Computed values

aminated m-HfO2(001) surface with bridging NH2 and bridging OH coverages of 3.8 and 3.8 nm⁻², respectively, surface Hf atom (bonded to 6 O; 1.7 Å below the adsorbate-free surface's top heavy atom) beside reacted O3 (split into HO2 (with H from the slab, on Hf) and H2NO (with NH2 from the slab, with no bond to the surface)), at a coverage of 0.95/nm²
functional: r2SCAN on r2SCAN+rVV10 geometries
remark: the surface is metastable, as it has a lower form; other products may be lower
Bader charge of Hf (ground state): 2.62 e
Bader charge of Hf (with the core hole, counting its charge): 2.77 e